Simulation summary

At the PET-MAD-S 1.6 (machine-learned potential) level, As incorporated on the S sublattice in orthorhombic SnS in Pnma, orthorhombic (1 of 16 replaced) shows a substitution energy of 1.38 eV.
At the SevenNet-0 (machine-learned potential) level, monoclinic Ag₂CdGeSeTe₃(010) surface in Cm, monoclinic (film thickness 4.4 Å) shows a surface energy of 0.26 J/m2.
At the mBEEF level, orthorhombic ScZrGe₄ in Amm2, orthorhombic shows a density of states within about 0.2 eV of the Fermi level of 0.289 states/eV per atom.
According to HSE12s, the (100) surface of LiCaBi in Pnma (3.8 Å film) has a calculated smallest direct gap of 1.310 eV.